1. GeLaNi [P63/mmc], neutral v_La, 24-atom cell: HSEsol average DOS within approximately ±0.4 eV of the Fermi level 0.698 states/eV per atom
2. CoFe2NSn [P4/mmm]: SOGGA11 average DOS within approximately ±0.4 eV of the Fermi level 1.018 states/eV per atom, spin polarisation of the electronic states near the Fermi level -2.77 %, maximum local spin moment 1.035 μB
3. IrNi2PdSi2 [P4mm]: DFT-PBEsol average DOS within approximately ±0.4 eV of the Fermi level 0.399 states/eV per atom
4. Y6CoCu5 [C2/m], Ni substituting for Cu (site 2 of 3), 1 in 10: DFT-r2SCAN average DOS within approximately ±0.4 eV of the Fermi level 0.671 states/eV per atom
5. Nb3S4 [P-3m1], Sb_Nb (site 1 of 2), 1 in 12: r2SCAN+D3(BJ) average DOS within approximately ±0.4 eV of the Fermi level 0.343 states/eV per atom
6. C5OZr6 [C2/m], neutral v_Zr (site 1 of 2), 36-atom cell: TM average DOS within approximately ±0.4 eV of the Fermi level 0.214 states/eV per atom
7. NpSb [Fm-3m], Sn substituting for Sb, 1 in 16: DFT-r2SCAN (remark: doubtful: the run may have ended in a false, metastable or unconverged electronic or spin state) average DOS within approximately ±0.4 eV of the Fermi level 1.530 states/eV per atom, spin polarisation of the electronic states near the Fermi level 89.81 %, total magnetization of the cell 62.01 μB, maximum local spin moment 3.784 μB
8. Al2Fe2PtRhTi2 [P-4m2], Ru_Rh, 1 in 4: DFT-HSE06 (remark: doubtful) average DOS within approximately ±0.4 eV of the Fermi level 0.143 states/eV per atom, spin polarisation of the electronic states near the Fermi level 87.07 %, total magnetization of the cell 3 μB
9. As5PY6 [C2/m]: BLYP average DOS within approximately ±0.4 eV of the Fermi level 0.101 states/eV per atom
10. MgV2O4 [I41/amd], Cu substituting for Mg, 1 in 4: DFT-r2SCAN (remark: not the ground state) average DOS within approximately ±0.4 eV of the Fermi level 0.508 states/eV per atom, spin polarisation of the electronic states near the Fermi level 99.50 %, total magnetization of the cell 15 μB, maximum local spin moment 1.560 μB
11. CSc3 [R-3m], neutral v_Sc (3-fold site), 36-atom cell: DFT-PBEsol average DOS within approximately ±0.4 eV of the Fermi level 1.137 states/eV per atom
12. NaCl-type indium phosphide, Ta_In, 1 in 16: DFT-r2SCAN average DOS within approximately ±0.4 eV of the Fermi level 0.348 states/eV per atom
13. Ba2GaIrN [P4/mmm], Ru_Ir, 1 in 6: r2SCAN+D3(BJ) average DOS within approximately ±0.4 eV of the Fermi level 0.572 states/eV per atom
14. NbS6Sn2, 2D sheet: r2SCAN+D3(BJ) average DOS within approximately ±0.4 eV of the Fermi level 0.229 states/eV per atom
15. CoGeNb [Pnma]: r2SCAN+rVV10 average DOS within approximately ±0.4 eV of the Fermi level 0.525 states/eV per atom
16. As3Y5 [P-31m]: AM05 average DOS within approximately ±0.4 eV of the Fermi level 0.727 states/eV per atom
17. GeHf2 [I4/mcm], Ta_Hf, 1 in 16: DFT-PBEsol average DOS within approximately ±0.4 eV of the Fermi level 0.423 states/eV per atom
18. LaRuSi2 [P21/m], Y_La, 1 in 8: DFT-HSE06 average DOS within approximately ±0.4 eV of the Fermi level 0.304 states/eV per atom
19. Mg7In2Ga2 [C2/m]: DFT-PBEsol average DOS within approximately ±0.4 eV of the Fermi level 0.358 states/eV per atom
20. Mg6GaSn [P4/mmm], neutral Mg vacancy (next to 4 Ga and 8 Mg), 32-atom cell: DFT-PBEsol average DOS within approximately ±0.4 eV of the Fermi level 0.393 states/eV per atom
21. Ga5Mg2 [I4/mmm], neutral Ga_Mg, 28-atom cell: r2SCAN+SOC (remark: doubtful) average DOS within approximately ±0.4 eV of the Fermi level 0.244 states/eV per atom
22. Ti5Sn2 [C2/m], Nb substituting for Ti (site 1 of 3), 1 in 20: r2SCAN+D3(BJ) average DOS within approximately ±0.4 eV of the Fermi level 1.020 states/eV per atom
23. beta-NbPt3: DFT-HSE06 average DOS within approximately ±0.4 eV of the Fermi level 0.327 states/eV per atom
24. AlGa3N2Sb2 [P1], neutral Sb_Ga (site 6 of 6), 32-atom cell: DFT (LDA) average DOS within approximately ±0.4 eV of the Fermi level 0.222 states/eV per atom